Within HSE06+D3(BJ), a neutral vacancy on the O sublattice (3-fold site) in CuSO3 (#12) (30-atom cell) is found to have a calculated largest spacing between adjacent energy levels near the Fermi level of 1.726 eV, a calculated gap between the highest occupied and lowest unoccupied levels of 1.154 eV, a net μ_spin per cell of 0.000 μ_B and a largest local magnetic moment (spin contribution) of 0.727 μ_B.